When CsNO3 (caesium nitrate) (Pmmn) is calculated with HSE06 hybrid DFT, the theoretical minimum direct band gap is 5.217 eV.

When Hf2 Pt1 Sn1 Te8 (P3m1) is calculated with rVV10, the volume per atom is 30.9 Å^3/atom.

We ran SevenNet-l3i5 (machine-learned potential) on ordered Mg0.6Zn0.4Se (I-4m2) and found that its C44 is 23.53 GPa, its νH is 0.340, its aggregate compressional wave velocity VP is 4.226 km/s, its transverse acoustic velocity vT in polycrystalline form is 2.082 km/s and its θD from elastic constants is 235.9 K.

We ran DFT (PBEsol) on Lu2 Se4 Sr1 (Fd-3m) and found that its theoretical band gap Eg is 2.21 eV.

When ordered Cs0.5Rb0.5SbF4 (C2) is calculated with DFT (PBEsol) (remark: doubtful), the lattice constant c is 7.838 Å.

When Co4 Lu1 Y3 (Cm) is calculated with PET-MAD-S 1.6 (machine-learned potential) (remark: without LO-TO splitting), the highest phonon wavenumber at q = 0 (without LO–TO splitting) is 287 1/cm.

We ran r2SCAN+D3(BJ) on As3 In7 N3 Sb1 (Imm2) and found that its electronic density of states near the Fermi level (within about 0.4 eV) is 0.124 states/eV per atom.

We ran PET-MAD-S 1.6 (machine-learned potential) on AlVO4 (aluminium orthovanadate) (Cmcm) (remark: without LO-TO splitting) and found that its highest phonon wavenumber at q = 0 (without LO–TO splitting) is 983 1/cm.